DFT results

## BN (F-43m), Y on B's site, neutral
PBEsol results
remark: from a small supercell, whose images affect the defect strongly
shortest Y–N distance around Y (×4): 1.96 Å
radial force constant k_r between Y and each of its 4 nearest N neighbours: 26.7 eV/Å²